First-principles data

[r²SCAN] O diffusing along the (10-11)[1-210] STGB of hcp Ti (remark: this method missed its lab check): ΔE for moving the solute from its most stable bulk Ti site to the segregation site (negative = downhill) = -0.04 eV